Computed values

With DFT-r2SCAN, we obtain for the tungsten chromium phosphide WCr$_2$P$_3$ in P-6m2 an atomic volume of 13 Å³/atom.
Calculations on a (10-10)-oriented surface of w-boron nitride (13.2 Å thick film) with MS2 yield a calculated band gap of 4.3 eV. Measurements on bulk BN (hexagonal, P63/mmc) find a band gap of 5.96 eV.
Calculations on a (100)-oriented surface of θ-Al$_2$Cu (9.0 Å thick film) with DFT-PBEsol (remark: doubtful) yield a DOS near E$_F$ (about ±0.2 eV) of 0.388 states/eV per atom.
With PBE+D3(BJ), we obtain for a neutral sulfur-on-molybdenum antisite in tantalum molybdenum sulfide TaMoS$_4$ in P-6m2 (supercell size: 24 atoms) an average nearest-neighbor outward relaxation at the defect site of 0.049 angstrom and a largest displacement of a host atom of 0.078 angstrom.